{"formula": "Ru-segregated Mo(110)/wz-AlN(000-1) coincidence interface, N-terminated", "case": "0.84 nm² of interface per solute atom, surface cell ratio 6:5, relative rotation 19.5°, residual AlN strain 1.4% / -0.6%", "xc": "DFT-PBEsol", "remark": "not checked against measurements; an idealized interface, with no sites tried inside the AlN", "impurity segregation energy from substitutional solution in bulk molybdenum, energetically most favourable site (negative if bound) [eV]": -0.55}
{"formula": "scandium at the Σ3 (110) twist boundary in body-centered cubic molybdenum", "case": "solute swapped for a Mo atom 1.2 Å from the plane of the boundary, one per 0.84 nm² of boundary area", "xc": "DFT-r2SCAN", "remark": "this method missed its lab check", "segregation energy relative to a substitutional site in bulk Mo (negative = favorable segregation) [eV]": 0.13}
{"formula": "indium segregated at the Mo(110)∥Si-terminated 3C-SiC(111) coincidence interface", "case": "0.84 nm² of interface per solute atom, surface cell ratio 6:5, relative rotation 19.5°, residual SiC strain 2.3% / 0.2%", "xc": "DFT-r2SCAN", "remark": "not checked against measurements; an idealized interface, with no sites tried inside the SiC", "impurity segregation energy from substitutional solution in bulk molybdenum, energetically most favourable site (negative if bound) [eV]": -0.13}
{"formula": "In-segregated Mo(110)/Ru(0001) coincidence interface", "case": "on the Mo site 1.2 Å from the interface, 1 solute atom per 1.05 nm², 15:16 surface cell match, 24.7° rotation, Ru strained by 3% and 0.9%", "xc": "DFT-r2SCAN", "remark": "not checked against measurements; an idealized interface, with no sites tried inside the Ru", "segregation energy relative to a substitutional site in bulk Mo (negative = favorable segregation) [eV]": -0.46}